Compound & Case & Theory & Remark & Weight of the assigned motion in the band [%] \\
\hline
SiO₂(101) (α-cristobalite, 4.9 single silanols/nm²) & band of the bend of CH bonded to two C (mixed with the C-C stretch of CH bonded to two C; O-C stretch of CH3 bonded to O; the 3rd highest in wavenumber of 8 such; one mode per cell) at the reacting site after the step O-H* + SiPh(OMe)3 → O-SiPh(OMe)2* + MeOH, 1.6 nm² per periodic cell & r²SCAN+rVV10 & the product may have lower forms & 40 \\